Calculated properties

formula & space group & functional & result \\
\hline
trigonal Al3GaP6Sc2 & P31m & DFT-r2SCAN & total (electronic + ionic) dielectric constant 11.4 \\
monoclinic CdO6Sr2Zn3 & C2 & HISS+SOC & lowest zone-centre optic mode frequency (negative when imaginary) 42.14 cm-1 \\